Simulation summary

Within HSE06 with spin–orbit coupling, the Ga0.875Al0.125As/Sn0.0625Ge0.9375 interface, strained to Ga0.875Al0.125As (110) is found to have a hole barrier from Ga0.875Al0.125As into Sn0.0625Ge0.9375 of -0.816 eV, a calculated Eg(Al₀.₁₂₅Ga₀.₈₇₅As) of 1.436 eV and a calculated Eg(Ge₀.₉₃₇₅Sn₀.₀₆₂₅) of 0.487 eV.

Within HSE06 with spin–orbit coupling, In0.4375Ga0.5625P0.3125Sb0.6875/GaSb on GaSb(001) is found to have a hole barrier from In₀.₄₃₇₅Ga₀.₅₆₂₅P₀.₃₁₂₅Sb₀.₆₈₇₅ into GaSb of -0.114 eV and a calculated Eg(GaSb) of 0.589 eV.

SrZrO3/BiYO3 on BiYO3(001) was studied in a dielectric-dependent hybrid with spin–orbit coupling, where its hole barrier from SrZrO₃ into BiYO₃ equals -1.214 eV, its calculated Eg(SrZrO₃) equals 5.727 eV and its calculated Eg(BiYO₃) equals 3.640 eV.

β-Al0.75In0.5Ga0.75O3/β-Ga2O3 on β-Ga2O3(−201) was studied in a dielectric-dependent hybrid with spin–orbit coupling (remark: this method failed a lab check: barrier for holes), where its hole barrier from β-Al₀.₇₅In₀.₅Ga₀.₇₅O₃ into β-Ga₂O₃ equals 0.261 eV.

Within HSE06 with spin–orbit coupling, Zn0.375Mg0.625Se0.375Te0.625/In0.75Al0.125Ga0.125As0.75Sb0.25 on InAs(110) is found to have a hole barrier from Zn₀.₃₇₅Mg₀.₆₂₅Se₀.₃₇₅Te₀.₆₂₅ into In₀.₇₅Al₀.₁₂₅Ga₀.₁₂₅As₀.₇₅Sb₀.₂₅ of -0.904 eV, a calculated Eg(Zn₀.₃₇₅Mg₀.₆₂₅Se₀.₃₇₅Te₀.₆₂₅) of 2.378 eV and a calculated Eg(In₀.₇₅Al₀.₁₂₅Ga₀.₁₂₅As₀.₇₅Sb₀.₂₅) of 0.348 eV.

the GaN/Ga₀.₈₇₅Al₀.₁₂₅N interface, strained to ZnO (0001) was studied in HSE06 with spin–orbit coupling (remark: this method failed a lab check: barrier for holes), where its hole barrier from GaN into Ga0.875Al0.125N equals 0.065 eV.

the Sn0.0625Ge0.9375/ZnSe interface, strained to Sn0.0625Ge0.9375 (110) was studied in HSE06 with spin–orbit coupling, where its hole barrier from Sn0.0625Ge0.9375 into ZnSe equals 1.596 eV, its calculated Eg(Ge₀.₉₃₇₅Sn₀.₀₆₂₅) equals 0.482 eV and its calculated Eg(ZnSe) equals 2.219 eV.

Within a dielectric-dependent hybrid with spin–orbit coupling, the β-Ga₂O₃/β-AlGaO₃ interface, strained to β-Al₀.₅Ga₁.₅O₃ (001) (remark: this method failed a lab check: barrier for holes) is found to have a hole barrier from β-Ga₂O₃ into β-AlGaO₃ of 0.096 eV.